{"formula": "monoclinic CoHfS3", "sg": "P2_1/m", "xc": "r²SCAN+rVV10", "average volume per atom [Å³/atom]": 21}
{"formula": "rhombohedral Nb8Fe7IrSb8", "sg": "R3m", "xc": "r2SCAN meta-GGA", "average volume per atom [Å³/atom]": 18}
{"formula": "hexagonal Fe6AlSn", "sg": "P-6m2", "xc": "r2SCAN meta-GGA", "average volume per atom [Å³/atom]": 13}
{"formula": "monoclinic NbOF", "sg": "P2/m", "xc": "r2SCAN meta-GGA", "average volume per atom [Å³/atom]": 15}
{"formula": "Sr2LaTi3H3O6", "sg": "P63/mmc", "xc": "r2SCAN meta-GGA", "average volume per atom [Å³/atom]": 12}
{"formula": "monoclinic Sn2SiTe6", "sg": "Cm", "xc": "r²SCAN+rVV10", "average volume per atom [Å³/atom]": 33}
{"formula": "Tl4TiO4", "sg": "P-1", "xc": "r²SCAN+rVV10", "average volume per atom [Å³/atom]": 20}
{"formula": "SrAl3B", "sg": "Amm2", "xc": "r2SCAN meta-GGA", "average volume per atom [Å³/atom]": 20}
{"formula": "orthorhombic V3Rh5", "sg": "Amm2", "xc": "r2SCAN meta-GGA", "average volume per atom [Å³/atom]": 13}
{"formula": "tetragonal LaSc3InN5", "sg": "P4mm", "xc": "r2SCAN meta-GGA", "average volume per atom [Å³/atom]": 15}
{"formula": "monoclinic Ni2N3O3F7", "sg": "Cm", "xc": "r²SCAN+rVV10", "average volume per atom [Å³/atom]": 11}
{"formula": "NaMn2P2", "sg": "I4/mmm", "xc": "r2SCAN meta-GGA", "average volume per atom [Å³/atom]": 17}
{"formula": "triclinic Cr2Sn2S5", "sg": "P-1", "xc": "r²SCAN+rVV10", "average volume per atom [Å³/atom]": 21}
{"formula": "triclinic Sr3VO5", "sg": "P1", "xc": "r²SCAN+U", "average volume per atom [Å³/atom]": 14}
{"formula": "triclinic rhenium sulfide selenide (ReSeS)", "sg": "P-1", "xc": "r²SCAN+rVV10", "average volume per atom [Å³/atom]": 20}
{"formula": "BiScSe3", "sg": "P21/m", "xc": "r²SCAN+rVV10", "average volume per atom [Å³/atom]": 28}
{"formula": "hexagonal CuAgC", "sg": "P6_3/mmc", "xc": "r2SCAN meta-GGA", "average volume per atom [Å³/atom]": 14}
{"formula": "rhombohedral Zn3Mo2N4", "sg": "R-3m", "xc": "r2SCAN meta-GGA", "average volume per atom [Å³/atom]": 11}
{"formula": "orthorhombic ZnIn2SnO6", "sg": "Ibca", "xc": "r²SCAN+rVV10", "average volume per atom [Å³/atom]": 12}
{"formula": "orthorhombic Y9C", "sg": "C222_1", "xc": "r2SCAN meta-GGA", "average volume per atom [Å³/atom]": 31}
{"formula": "monoclinic Mn2VO5", "sg": "C2/c", "xc": "r2SCAN meta-GGA", "average volume per atom [Å³/atom]": 12}
{"formula": "monoclinic BaRhF5", "sg": "P2_1/c", "case": "non-spin-polarized", "xc": "r2SCAN meta-GGA", "average volume per atom [Å³/atom]": 14}
{"formula": "monoclinic NiAu4S3", "sg": "C2/c", "xc": "r2SCAN meta-GGA", "average volume per atom [Å³/atom]": 21}
{"formula": "orthorhombic Al2WN4", "sg": "Cmmm", "xc": "r2SCAN meta-GGA", "average volume per atom [Å³/atom]": 11}